crystal  system  theory  height between the outermost atoms [Å]  mean outward shift of the defect site's first shell of neighbours [Å]  largest shift of a host atom [Å]
MgSnSi2O6  neutral Mg-on-Si antisite in a sheet, 30-atom cell  r2SCAN  3.522  0.185  0.217